First-principles data

Formula & Space group & Case & Functional & E_vac − E_VBM [eV] \\
\hline
GeAsSe & Pnna, orthorhombic & atomically thin sheet, 3L & HSE06+D3(BJ) & 6.09 \\